Q: What does hybrid DFT (HSE06) give for O vacancy with 2 added H atoms near the amorphous HfO2/amorphous In2O3 interface (2.0 Å into the amorphous HfO2 from interface 1) (remark: one site in one model; includes a wider rearrangement of the stack; a lower structure may be missing; the passivant doesn't stay bonded at the defect; binding against interstitial H probably comes from the glass's unlike sites, not an attraction; not checked against measurements)?
A: The binding energy (positive if bound) relative to 2 separate atoms of interstitial H 5.4 Å into the amorphous HfO2 (Fermi level at mid-gap of amorphous In2O3) is 0.53 eV.